Calculated properties

1. amorphous Ni65Zn35: r²SCAN (remark: a learned potential made the glass; some cells are partly ordered; not converged) thermopower at 300 K -11.5 μV/K
2. amorphous Sn0.52In0.38Si0.1Ox: r2SCAN+rVV10 (remark: a learned potential made the glass) harmonic heat capacity (500 K) 0.453 J/(g K), harmonic heat capacity (600 K) 0.469 J/(g K)